Compound, System, Theory, Remark, C_Q (e²qQ/h) of ¹⁷O [MHz], η (EFG)
InGaZnO4 (amorphous), "O atom (bonded to 1 In, 1 Ga and 2 Zn at 1.92 to 2.13 Å), defect-free, melt-quenched sample 7", r2SCAN, such values missed their lab check; a learned potential made the glass, 1.77, 0.67